| crystal | case | functional | remark | nuclear quadrupole interaction constant C_Q(¹¹⁵In) [MHz] | electric field gradient asymmetry parameter |
|---|---|---|---|---|---|
| indium gallium oxide (amorphous, 2 In per 1 Ga) | In atom (bonded to 5 O; to 6 O without the defect; 3.40 Å from the defect) at an O vacancy with one H 2.6 Å away (charge -1; as H on metal; the missing O was bonded to 2 In and 1 Ga; the metals nearest to the vacant site are In at 1.4 Å, In at 1.9 Å, Ga at 2.2 Å, In at 3.4 Å and In at 3.4 Å) | r²SCAN | such values missed their lab check, which had only other elements; a learned potential made the glass; metals trap two of the electrons, and in HSE06 such forms are almost never as stable as charge +1 | -262 | 0.53 |